| formula | space group | case | functional | result |
|---|---|---|---|---|
| Rb₂CaSn | Cmcm | - | GGA-PBEsol | volume 49 Å³/atom |
| Ga₈As₇Sb | Pm | neutral As_Ga defect (site 4 of 8), 32-atom simulation cell | HISS | calculated widest gap near the Fermi level 0.659 eV; calculated gap between filled and empty levels 0.659 eV |
| Ta2O5 | C2/m | - | HSE | bulk modulus 73 GPa |
| (100) AuAg₂Sn surface | I4̄m2 | 8.6-Å-thick slab | r²SCAN | surface energy 0.7 J/m2 |